| crystal | symmetry | case | functional | result |
|---|---|---|---|---|
| (011) orthorhombic BaTi4O9 surface | #59 | BaO termination above O | r2SCAN | position of filled surface states above the valence band edge 0.20 eV; mean tensile surface stress (τ11 + τ22)/2 1.0 N/m |
| cubic Sc2GeSe4 | #227 | scandium-on-germanium antisite (Sc(Ge)), Δμ at the growth limit of lowest defect ΔHf | r2SCAN+rVV10 with HSE06 band edges | defect formation energy ΔHD,q (q = +1, EF = EV) 0.30 eV; defect formation energy ΔHD,q (q = 0, EF = EV) 1.53 eV |